First-principles data

| Formula | Symmetry | Theory | Result | experimental value |
|---|---|---|---|---|
| BiSc$_4$Te$_3$ | I4/mmm, No. 139 | r2SCAN+rVV10 | mass per unit volume 6.27 g/cc; signed distance to the hull of all other phases (positive above) 56 meV atom⁻¹; cohesion energy 4.55 eV atom⁻¹; Fermi-level density of states 0.62 per eV per atom | - |
| ZrCuGe2 | P4/nmm | r²SCAN | mass per unit volume 7.55 g/cc; signed distance to the hull of all other phases (positive above) -15 meV atom⁻¹; cohesion energy 4.84 eV atom⁻¹; Fermi-level density of states 0.40 per eV per atom | - |
| Fe$_2$MnGe | Fm$\bar{3}$m, No. 225 | revTPSS | mass per unit volume 8.93 g/cc; Fermi-level density of states 0.67 per eV per atom | - |
| Mg2Ir5GeB2 | P4/mbm | r²SCAN | mass per unit volume 14.19 g/cc; signed distance to the hull of all other phases (positive above) -77 meV atom⁻¹; cohesion energy 6.08 eV atom⁻¹; Fermi-level density of states 0.12 per eV per atom | - |
| Cr2B | Fddd | PBEsol | mass per unit volume 6.96 g/cc; signed distance to the hull of all other phases (positive above) -7 meV atom⁻¹; Fermi-level density of states 0.93 per eV per atom | density 6.58 g/cm³ (orthorhombic, theoretical density) |
| Y4HfN5 | C2/m | r²SCAN | mass per unit volume 7.23 g/cc; signed distance to the hull of all other phases (positive above) 3 meV atom⁻¹; cohesion energy 6.66 eV atom⁻¹; Fermi-level density of states 0.13 per eV per atom | - |
| dimolybdenum nitride (Mo$_2$N) | I4$_1$/amd, No. 141 | r²SCAN | mass per unit volume 9.53 g/cc; signed distance to the hull of all other phases (positive above) 44 meV atom⁻¹; cohesion energy 5.67 eV atom⁻¹; Fermi-level density of states 0.68 per eV per atom | density 9.3 g/cm³ (β, tetragonal) |
| lead fluoride sulfate (Pb$_2$(SO$_4$)F$_2$) | C2/c, No. 15 | r2SCAN+rVV10 | mass per unit volume 7.11 g/cc; signed distance to the hull of all other phases (positive above) -2 meV atom⁻¹; cohesion energy 4.45 eV atom⁻¹ | density 6.96 g/cm³ (grandreefite, single crystal, calculated from X-ray cell) |
| Co$_4$Rh$_4$Si | I4/mmm, No. 139 | r²SCAN | mass per unit volume 10.00 g/cc; signed distance to the hull of all other phases (positive above) 134 meV atom⁻¹; cohesion energy 5.14 eV atom⁻¹; Fermi-level density of states 0.86 per eV per atom | - |
| indium disilicate (In$_2$Si$_2$O$_7$) | P2$_1$/c, No. 14 | r²SCAN | mass per unit volume 5.05 g/cc; signed distance to the hull of all other phases (positive above) -21 meV atom⁻¹; cohesion energy 5.58 eV atom⁻¹ | In2Si2O7 (C2/m): density 5112 kg/m³ |
| TiGe | Pnma, No. 62 | r²SCAN | mass per unit volume 6.28 g/cc; signed distance to the hull of all other phases (positive above) 35 meV atom⁻¹; cohesion energy 4.91 eV atom⁻¹; Fermi-level density of states 0.22 per eV per atom | TiGe (orthorhombic, Pmm2): density 5.86 g/cm³ |
| ordered Bi$_2$Se$_{1.5}$S$_{1.5}$ | R3m, No. 160 | r2SCAN+rVV10 | mass per unit volume 7.05 g/cc; signed distance to the hull of all other phases (positive above) 9 meV atom⁻¹; cohesion energy 3.19 eV atom⁻¹ | - |
| SrLaN$_4$ | P4/mmm, No. 123 | r²SCAN | mass per unit volume 5.29 g/cc; signed distance to the hull of all other phases (positive above) 57 meV atom⁻¹; cohesion energy 4.94 eV atom⁻¹; Fermi-level density of states 0.42 per eV per atom | - |
| ordered Ba$_3$Sb$_{0.5}$P$_{1.5}$ | I$\bar{4}$2d, No. 122 | r²SCAN | mass per unit volume 4.55 g/cc; signed distance to the hull of all other phases (positive above) 31 meV atom⁻¹; cohesion energy 3.72 eV atom⁻¹ | - |
| orthorhombic Fe3B | Pnma | r²SCAN | mass per unit volume 7.45 g/cc; signed distance to the hull of all other phases (positive above) 21 meV atom⁻¹; cohesion energy 5.21 eV atom⁻¹; Fermi-level density of states 0.43 per eV per atom | Fe3B (phase not stated): density 7.383 g/cm³ (X-ray) |
| La$_5$Os$_2$O$_{12}$ | C2/m, No. 12 | r²SCAN | mass per unit volume 7.30 g/cc; signed distance to the hull of all other phases (positive above) 44 meV atom⁻¹; cohesion energy 6.56 eV atom⁻¹ | - |
| Ta$_2$Te$_3$ | C2/m, No. 12 | r2SCAN+rVV10 | mass per unit volume 9.34 g/cc; signed distance to the hull of all other phases (positive above) -20 meV atom⁻¹; cohesion energy 5.26 eV atom⁻¹; Fermi-level density of states 0.32 per eV per atom | - |
| Fe$_2$Co$_3$ | I4/mmm, No. 139 | r²SCAN | mass per unit volume 8.48 g/cc; signed distance to the hull of all other phases (positive above) 0 meV atom⁻¹; cohesion energy 4.88 eV atom⁻¹; Fermi-level density of states 0.42 per eV per atom | - |
| titanium aluminum carbide 312 (Ti$_3$AlC$_2$) | P6$_3$/mmc, No. 194 | r²SCAN | mass per unit volume 4.25 g/cc; signed distance to the hull of all other phases (positive above) -9 meV atom⁻¹; cohesion energy 6.36 eV atom⁻¹; Fermi-level density of states 0.28 per eV per atom | density 4.21 g/cm³ |
| Aurivillius-phase strontium bismuth tantalate | Cmc2$_1$, No. 36 | r²SCAN | mass per unit volume 8.66 g/cc; signed distance to the hull of all other phases (positive above) -19 meV atom⁻¹; cohesion energy 5.99 eV atom⁻¹ | density 8.785 g/cm³ (orthorhombic layered perovskite, theoretical density from lattice constants) |
| ordered Sr$_{0.5}$Ca$_{0.5}$Al$_2$ | Imm2, No. 44 | r²SCAN | mass per unit volume 2.73 g/cc; signed distance to the hull of all other phases (positive above) 24 meV atom⁻¹; cohesion energy 3.35 eV atom⁻¹; Fermi-level density of states 0.23 per eV per atom | - |
| Ca$_6$TiO$_8$ | Fm$\bar{3}$m, No. 225 | r²SCAN | mass per unit volume 3.31 g/cc; signed distance to the hull of all other phases (positive above) 15 meV atom⁻¹; cohesion energy 5.94 eV atom⁻¹ | - |
| Sc$_2$FeC$_2$ | C2/m, No. 12 | r²SCAN | mass per unit volume 4.21 g/cc; signed distance to the hull of all other phases (positive above) 34 meV atom⁻¹; cohesion energy 6.04 eV atom⁻¹; Fermi-level density of states 0.35 per eV per atom | - |
| Zr$_4$BN | Imma, No. 74 | r²SCAN | mass per unit volume 6.12 g/cc; signed distance to the hull of all other phases (positive above) 51 meV atom⁻¹; cohesion energy 6.53 eV atom⁻¹; Fermi-level density of states 0.34 per eV per atom | - |
| Ga$_4$SiO$_8$ | C2/m, No. 12 | r²SCAN | mass per unit volume 5.32 g/cc; signed distance to the hull of all other phases (positive above) 65 meV atom⁻¹; cohesion energy 5.22 eV atom⁻¹ | - |
| Ca$_2$(O$_2$)F$_2$ | C2/m, No. 12 | r2SCAN+rVV10 | mass per unit volume 3.22 g/cc; signed distance to the hull of all other phases (positive above) 7 meV atom⁻¹; cohesion energy 5.23 eV atom⁻¹ | - |
| BaMgO$_2$ | P3$_1$21, No. 152 | r²SCAN | mass per unit volume 4.74 g/cc; signed distance to the hull of all other phases (positive above) 55 meV atom⁻¹; cohesion energy 5.17 eV atom⁻¹ | - |
| Pa2VS6 | C2/m | r2SCAN+rVV10 | mass per unit volume 6.44 g/cc; signed distance to the hull of all other phases (positive above) 27 meV atom⁻¹; cohesion energy 5.82 eV atom⁻¹ | - |
| Ag2GaAlS4 | I-4 | r²SCAN | mass per unit volume 4.28 g/cc; signed distance to the hull of all other phases (positive above) 1 meV atom⁻¹; cohesion energy 3.77 eV atom⁻¹ | - |
| HfCuSiAs | P4/nmm, No. 129 | r²SCAN | mass per unit volume 9.03 g/cc; signed distance to the hull of all other phases (positive above) 12 meV atom⁻¹; cohesion energy 5.04 eV atom⁻¹; Fermi-level density of states 0.15 per eV per atom | - |
| SrTi$_2$Sb$_2$O | P4/mmm, No. 123 | r²SCAN | mass per unit volume 5.53 g/cc; signed distance to the hull of all other phases (positive above) -9 meV atom⁻¹; cohesion energy 4.71 eV atom⁻¹; Fermi-level density of states 0.10 per eV per atom | - |
| Y$_4$Ga$_2$O | I4/mmm, No. 139 | r²SCAN | mass per unit volume 5.25 g/cc; signed distance to the hull of all other phases (positive above) 69 meV atom⁻¹; cohesion energy 4.89 eV atom⁻¹; Fermi-level density of states 0.25 per eV per atom | - |